* Si(100)-(2×1), with one Cl on each dimer atom, etch step (*Ge)2(*SiCl)SiCl + Cl2(g) → (*Ge)2SiCl2 + *SiCl2 (Cl2 breaking the Si-Si dimer bond; Ge in place of two of the site's Si neighbours), 1.18 nm² cell: rev-vdW-DF2//r²SCAN+rVV10 (remark: not checked against measurements) adsorption energy before reaction (negative if bound) -0.16 eV, reaction energy (from the separated reactants to the product) -1.47 eV